GGA-PBEsol predicts that L10 CoPd (AFM stacking of FM (001) layers) (remark: doubtful: it includes the strain energy of another functional's geometry) has an energy relative to the ferromagnetic start of 65.63 meV per Co atom.

rSCAN gives LiCdCoF6 [P-31c] (no spin) (remark: doubtful: it includes the strain energy of another functional's geometry) an energy relative to the ferromagnetic start of -305.1 meV per Co atom.

TPSS gives hexagonal CoPt [P6₃/mmc, no. 194] (non-spin-polarized) (remark: doubtful: it includes the strain energy of another functional's geometry) an energy relative to the ferromagnetic start of 434.8 meV per Co atom.

r²SCAN predicts that BaLaCo2O6 [P4/mmm] (no spin) (remark: doubtful: it includes the strain energy of another functional's geometry) has an energy relative to the ferromagnetic start of 289.1 meV per Co atom.

r²SCAN+rVV10 gives CoSO4 [Cmcm] (spins alternating (001) planes) (remark: doubtful: it includes the strain energy of another functional's geometry) an energy relative to the ferromagnetic start of -8.83 meV per Co atom.

WC gives Na2CoGeO4 [Pmn21] (no spin) (remark: doubtful: it includes the strain energy of another functional's geometry) an energy relative to the ferromagnetic start of 1303 meV per Co atom.

GGA-PBE predicts that MgCo2 [P63/mmc] (no spin) (remark: doubtful: it includes the strain energy of another functional's geometry) has an energy relative to the ferromagnetic start of 65.42 meV per Co atom.

GGA-PBE gives hexagonal NbWCo₆ [P-6m2, no. 187] (non-spin-polarized) an energy relative to the ferromagnetic start of 1.03 meV per Co atom.

BLYP gives rhombohedral TaNbCo₄ [R-3m, no. 166] (AFM stacking of FM (11-20) layers) (remark: doubtful: it includes the strain energy of another functional's geometry) an energy relative to the ferromagnetic start of -0.02 meV per Co atom.

GGA-PBE predicts that β-cobalt (non-spin-polarized) (remark: doubtful: it includes the strain energy of another functional's geometry) has an energy relative to the ferromagnetic start of 180.9 meV per Co atom.

GGA-PBEsol gives cubic WCo₂Al [Fm-3m, no. 225] (non-spin-polarized) an energy relative to the ferromagnetic start of 56.86 meV per Co atom.

r²SCAN predicts that cubic dicobalt silicide [Fm-3m, no. 225] (AFM stacking of FM (001) layers) (remark: doubtful: it includes the strain energy of another functional's geometry) has an energy relative to the ferromagnetic start of 5.97 meV per Co atom.

LAK predicts that Cs2CoSiO4 [Cmc21] (no spin) (remark: doubtful: it includes the strain energy of another functional's geometry) has an energy relative to the ferromagnetic start of 2677 meV per Co atom.

GGA-PBEsol gives trigonal CoAg₂Al [P3m1, no. 156] (non-spin-polarized) (remark: doubtful: it includes the strain energy of another functional's geometry) an energy relative to the ferromagnetic start of 38.02 meV per Co atom.

DFT-LDA gives monoclinic Ag₂CoSnO₄ [C2/m, no. 12] (AFM stacking of FM (001) layers) (remark: doubtful: it includes the strain energy of another functional's geometry) an energy relative to the ferromagnetic start of -4.41 meV per Co atom.

DFT-LDA predicts that trigonal CoAg₂Al₃ [P3m1, no. 156] (non-spin-polarized) (remark: doubtful: it includes the strain energy of another functional's geometry) has an energy relative to the ferromagnetic start of -6.23 meV per Co atom.